Simulation summary

We ran r²SCAN+rVV10 on Fd-3m YPt2(100) on Ibam SiSe2(010) and found that its shortest distance across is 2.31 Å and its interface dipole is 0.0870 eV.
When a film of cubic BaF₂(111) on rhombohedral NdAlO₃(01-12), coincidence cell 3 is calculated with r²SCAN+rVV10, the shortest distance across is 2.03 Å.
When a film of cubic V₃Sn(100) on tetragonal LiOH(001) is calculated with r²SCAN+rVV10, the shortest distance across is 2.28 Å and the interface dipole is 2.70 eV.
We ran r²SCAN+rVV10 on a film of cubic HoTl(100) on rock-salt KF(100) and found that its shortest distance across is 2.26 Å and its interface dipole is 3.90 eV.
When a film of hexagonal Hf₂S(0001) on orthorhombic SrCaSn(001) is calculated with r²SCAN+rVV10, the shortest distance across is 2.54 Å and the interface dipole is 3.30 eV.
We ran r²SCAN+rVV10 on a film of hexagonal WN(10-10) on cubic Rb₂Te(111), coincidence cell 3 and found that its shortest distance across is 2.96 Å and its interface dipole is 1.77 eV.
We ran r²SCAN+rVV10 on a film of fcc Ag(100) on cubic KCl(100) and found that its shortest distance across is 3.04 Å and its interface dipole is 1.19 eV.
We ran r²SCAN+rVV10 on P63/mmc Ti2AlN(0001) on 4H SiC(10-10) and found that its shortest distance across is 2.09 Å and its interface dipole is 0.253 eV.
When a film of tetragonal YSi₂(001) on rock-salt MgO(100) is calculated with r²SCAN+rVV10, the shortest distance across is 1.80 Å and the interface dipole is 1.39 eV.
When P63/mmc Ti(10-11) on Ia-3 In2O3(110) is calculated with r²SCAN+rVV10, the shortest distance across is 1.85 Å and the interface dipole is 0.199 eV.
We ran r²SCAN+rVV10 on P213 RhSi(111) on Fm-3m CdF2(111) and found that its shortest distance across is 2.31 Å.
We ran r²SCAN+rVV10 on a film of cubic TiC(100) on cubic In₂O₃(100) and found that its shortest distance across is 1.36 Å.
We ran r²SCAN+rVV10 on a film of fcc Al(111) on orthorhombic AlGaN₂(110) [wurtzite (10-10)], coincidence cell 2 and found that its shortest distance across is 1.92 Å and its interface dipole is 0.0646 eV.
When a film of tetragonal W₂B(001) on mullite-type Bi₂Al₄O₉(001) is calculated with r²SCAN+rVV10, the shortest distance across is 2.05 Å and the interface dipole is 1.47 eV.
When a film of rutile RuO₂(100) on trigonal SiO₂(10-10) is calculated with r²SCAN+rVV10, the shortest distance across is 1.60 Å.
When a film of hexagonal Ti(0001) on cubic C(100), coincidence cell 3 is calculated with r²SCAN+rVV10, the shortest distance across is 2.09 Å and the interface dipole is -0.222 eV.